Simulation summary

C4H10ClN (space group Pnma); r2SCAN+rVV10; electron effective mass: 1.10 mₑ
Ag2NpO10P2 (space group C2/m); DFT (r2SCAN); electron effective mass: 8.10 mₑ